According to LDA, hexagonal Hg6ScZr (P-6m2, No. 187) (remark: doubtful: it includes the strain energy of another functional's geometry) has an E_form of -0.32 eV atom⁻¹.
At the HSE06 level, the (110) surface of ZnTe (F-43m) (12.9 Å film) shows an electron affinity of 3.02 eV. In experiments on ZnTe (zincblende, F-43m), the electron affinity is 3.53 eV.